Simulation summary

Mg4Ni [Ibam]; r2SCAN; wavelength (dip in reflectance) 560 nm; reflectance (dip in reflectance) 71 %